First-principles data

[r²SCAN+SOC] SrYZn4 (Immm): volume = 22 Å³/atom
[MS2] TaTiVN3 (P3, #143) (remark: doubtful: it includes the strain energy of another functional's geometry): energy of formation = -1.2 eV/atom
[DFT-PBEsol] ordered CaSe0.25Te0.75 (Cmmm, #65): transverse speed of sound in a polycrystal = 2.506 km/s, elastic Debye temperature = 267.2 K
[PET-OMAD-S (machine-learned potential)] Al2B3N4P (Imm2, #44): bulk modulus = 229 GPa
[DFT (LDA)] La2AgCuSi2 (P-6m2): energy of formation = -0.6 eV/atom
[DFT (LDA)] Rb2SnBr6 (I4/m): volume = 31 Å³/atom
[DFT-r2SCAN] RuSbAs (P21/c, #14): mean distance from the Ru site to its 7 nearest neighbours = 2.600 Å
[DFT-HSE06] ScHf2Cu3 (P4/mmm, #123): volume = 17 Å³/atom
[DFT-PBEsol] NiGe (P213, #198): density of states within about 0.2 eV of the Fermi level = 0.412 states/eV per atom
[PET-MAD-S 1.6 (machine-learned potential)] ordered NaInS1.5Se0.5 (C2, #5), in the Ag2In2S3Se lattice (remark: without LO-TO splitting): top optical phonon = 351 cm-1
[MACE-MPA-0 (machine-learned potential)] YFe2GeSi (I4mm, #107), (001) plane strained biaxially by +1.5%: energy relative to the unstrained cell = 2.765 meV/atom, mean in-plane stress, positive in tension = 1.938 GPa
[rVV10] Mg2AsPS6 (R3, #146): bulk modulus = 31 GPa
[DFT-r2SCAN] Ir3Rh (P4/mmm, #123): phonon-limited resistivity at 300 K = 6 μΩ cm
[DFT (LDA)] Li3GaP2O8 (C2/m, #12) (remark: doubtful: it includes the strain energy of another functional's geometry): energy of formation = -2.6 eV/atom
[PBEsol+DMFT] MnPd2Pt (P4/mmm): largest lasting moment of a d shell in the paramagnet = 4.036 μB, largest instantaneous moment of a d shell = 4.128 μB
[SevenNet-l3i5 (machine-learned potential)] Ti2W2CN (I-4m2, #119): lowest optical phonon at the zone centre (negative if imaginary) = 98.97 cm⁻¹
[DFT (LDA)] Al2SSe2 (Cc, #9), (010) plane strained biaxially by +2%: volume = 24 Å³/atom
[DFT-PBEsol] ordered SnS0.4Se0.4Te0.2 (R3m, #160), in the Ge5S2Se2Te lattice (remark: doubtful: it relaxed to a cell whose proportions differ from the given one's by over 8%): density of states within about 0.2 eV of the Fermi level = 0.121 states/eV per atom
[DFT-r2SCAN] ordered Ga0.4Al0.6P0.2Sb0.8 (R3m, #160): lowest optical phonon at the zone centre (negative if imaginary) = 39.30 cm⁻¹
[DFT-PBEsol] Zr2Cr3Ir (R-3m, #166), in the Zr2V3Ir lattice: lowest optical phonon at the zone centre (negative if imaginary) = 98.17 cm⁻¹
[DFT-PBEsol] MnC2 (P6/mmm), on the lattice of MnB2: net moment = 0.0 μB/atom
[DFT-r2SCAN] CaMgBiH (P4/nmm): calculated smallest direct gap = 1.260 eV
[DFT-r2SCAN] ordered Mg0.5Zn0.5S0.5Se0.5 (P-4m2, #115), (001) plane strained biaxially by +1%: strain normal to the (001) plane = -1.279 %
[HISS] SrNiAuCd (R3m): density of states within about 0.2 eV of the Fermi level = 0.361 states/eV per atom, mean Fermi velocity = 7.545 10⁵ m/s
[r²SCAN+SOC] RhPt2Sn (P4/mmm, #123), uniaxial [110] strain of +2.4%: volume = 16 Å³/atom
[mBEEF] HfNbPtSe6 (P3m1, #156) (remark: doubtful: it includes the strain energy of another functional's geometry): energy of formation = -0.8 eV/atom
[DFT-HSE06] Sr3PbO4 (Amm2): calculated band gap = 2.7 eV
[DFT-PBEsol] KHgInBr6 (P312): static permittivity = 9
[DFT-PBEsol] Na2MgSbH (P4/mmm, #123): energy of formation = -0.3 eV/atom
[DFT-r2SCAN] K3MgCoBiO6 (C2): volume = 14 Å³/atom
[MACE-MPA-0 (machine-learned potential)] TiNbRu4Rh2Al4 (C2/m, #12): bulk modulus = 230 GPa
[optB88-vdW] Ba2Br5 (Ibam, #72): energy of formation = -2.3 eV/atom